DFT results

- CrCuMn2O4F4 (Immm): DFT (r2SCAN) N(E) within ~0.4 eV of E_F 0.298 states/eV per atom, electron spin polarization in an energy window around E_F 94.47 %, largest atomic spin magnetic moment 3.404 Bohr magnetons
- Hf5Co2Sb (Fmmm), Mo substituting for Hf (3-fold site), 1 in 20: DFT (PBEsol) (remark: doubtful: it relaxed to a cell whose proportions differ from the given one's by over 8%) N(E) within ~0.4 eV of E_F 1.014 states/eV per atom
- Nb6Mo5Al (C2/m), substitutional zirconium impurity at the niobium site (Zr_Nb) (next to 2 Al, 6 Mo and 6 Nb), on 1 of 12 sublattice sites: DFT (PBEsol) N(E) within ~0.4 eV of E_F 0.672 states/eV per atom
- Sc2IrCo (P4/mmm), substitutional magnesium impurity at the scandium site (Mg_Sc), on 1 of 16 sublattice sites: DFT (PBEsol) N(E) within ~0.4 eV of E_F 0.409 states/eV per atom, total spin moment m_s of the cell 0.000 Bohr magnetons, largest atomic spin magnetic moment 0.000 Bohr magnetons
- CaNiAgGe (P4/nmm), Si substituting for Ge, 1 in 8: r2SCAN+SOC N(E) within ~0.4 eV of E_F 0.564 states/eV per atom
- PdAuO2 (P6_3/mmc): DFT (r2SCAN) N(E) within ~0.4 eV of E_F 0.567 states/eV per atom
- MoSi2 (Pnma), substitutional rhenium impurity at the molybdenum site (Re_Mo), 25% Re doping: hybrid DFT (HSE06) N(E) within ~0.4 eV of E_F 0.146 states/eV per atom
- Ti3MoRu2 (P4/mmm), substitutional silver impurity at the ruthenium site (Ag_Ru), on 1 of 8 sublattice sites: DFT (r2SCAN) N(E) within ~0.4 eV of E_F 0.659 states/eV per atom
- Fe4Co2Pt5Ni5 (Amm2), neutral Ni-on-Co antisite (next to 4 Fe and 8 Ni), 32-atom cell: DFT (r2SCAN) N(E) within ~0.4 eV of E_F 0.594 states/eV per atom, electron spin polarization in an energy window around E_F -47.45 %, total spin moment m_s of the cell 43.03 Bohr magnetons, largest atomic spin magnetic moment 3.367 Bohr magnetons
- Zr5BN4 (I4/m): DFT (PBEsol) N(E) within ~0.4 eV of E_F 0.281 states/eV per atom
- Ti3S5Te (P3m1): rVV10 N(E) within ~0.4 eV of E_F 0.438 states/eV per atom
- ScNiAl (P31m), substitutional gallium impurity at the aluminum site (Ga_Al), on 1 of 9 sublattice sites: DFT (r2SCAN) (remark: doubtful: the cell's symmetry or starting geometry may have kept it from a lower structure) N(E) within ~0.4 eV of E_F 0.668 states/eV per atom
- La2Ir4AsP3 (P-4m2), substitutional lead impurity at the arsenic site (Pb_As), on 1 of 4 sublattice sites: MS0 N(E) within ~0.4 eV of E_F 0.493 states/eV per atom
- CaAu2Ge2 (I4/mmm), substitutional aluminum impurity at the germanium site (Al_Ge), on 1 of 10 sublattice sites: vdW-DF3-opt2 N(E) within ~0.4 eV of E_F 0.346 states/eV per atom
- Sc2ZrPd3 (P4/mmm), neutral Pd vacancy (8-fold site), 24-atom cell: DFT (r2SCAN) N(E) within ~0.4 eV of E_F 0.905 states/eV per atom
- Ir (C2/m), neutral single vacancy (V_Ir) (site 1 of 2), 27 atoms per supercell: r2SCAN+SOC N(E) within ~0.4 eV of E_F 1.034 states/eV per atom
- Rh5PtAl6 (C2/m), Pb substituting for Al (next to 6 Al, 2 Pt and 6 Rh), 1 in 18: DFT (PBEsol) N(E) within ~0.4 eV of E_F 0.294 states/eV per atom
- Cr2AlB2 MAB phase: rev-vdW-DF2 N(E) within ~0.4 eV of E_F 0.605 states/eV per atom
- PdCuZn2 (P4/mmm), neutral copper-on-zinc antisite (Cu_Zn), 32 atoms per supercell: r2SCAN+rVV10 N(E) within ~0.4 eV of E_F 0.318 states/eV per atom
- ScHfIrPd (F-43m): MS1 N(E) within ~0.4 eV of E_F 0.604 states/eV per atom
- NbReS2Te2 (Imm2), neutral Te vacancy (next to 2 Nb and 1 Re), 36-atom cell: DFT (PBEsol) N(E) within ~0.4 eV of E_F 0.545 states/eV per atom
- Cu7Ge (Immm): WC N(E) within ~0.4 eV of E_F 0.266 states/eV per atom
- Nb3MoNi2Cu2 (P4mm): DFT (PBEsol) N(E) within ~0.4 eV of E_F 0.970 states/eV per atom
- La2Pt3PdSn2 (P3m1), neutral palladium vacancy (V_Pd), 32 atoms per supercell: rSCAN N(E) within ~0.4 eV of E_F 0.584 states/eV per atom
- BaIrNiCu (R3m), Co substituting for Ir, 1 in 8: DFT (r2SCAN) N(E) within ~0.4 eV of E_F 0.677 states/eV per atom, electron spin polarization in an energy window around E_F -9.12 %, total spin moment m_s of the cell 3.16 Bohr magnetons, largest atomic spin magnetic moment 2.074 Bohr magnetons
- rock-salt ScS (Fm-3m), substitutional boron impurity at the sulfur site (B_S), 6.25% B doping: HSE12s N(E) within ~0.4 eV of E_F 0.435 states/eV per atom
- ScSe (P63/mmc), I substituting for Se (site 1 of 2), 1 in 16: hybrid DFT (HSE06) N(E) within ~0.4 eV of E_F 0.399 states/eV per atom
- Y4IrTe3 (Cmmm), substitutional lanthanum impurity at the yttrium site (La_Y) (next to 2 Ir and 4 Te), on 1 of 16 sublattice sites: DFT (PBEsol) N(E) within ~0.4 eV of E_F 0.606 states/eV per atom
- Ti3MnRh2 (P4/mmm): DFT (LDA) N(E) within ~0.4 eV of E_F 0.812 states/eV per atom
- TiNi2Al5 (I4/mmm), neutral Al vacancy (13-fold site), 32-atom cell: DFT (PBEsol) N(E) within ~0.4 eV of E_F 0.429 states/eV per atom
- Hf3Ge2 (P4/mbm), substitutional tungsten impurity at the germanium site (W_Ge), on 1 of 12 sublattice sites: rev-vdW-DF2 N(E) within ~0.4 eV of E_F 0.625 states/eV per atom
- YbNiC2 (Amm2): DFT (LDA) N(E) within ~0.4 eV of E_F 3.440 states/eV per atom, electron spin polarization in an energy window around E_F -5.47 %, largest atomic spin magnetic moment 0.055 Bohr magnetons